PBEsol predicts that the NiRuGe4 (11-20) surface (space group R-3m, #166) (4.1 Å thin film) has a mean distance to the nearest neighbour of 2.411 Å, a distance between the film's outermost nuclei of 2.009 Å and a shortest distance between two atoms of 2.405 Å.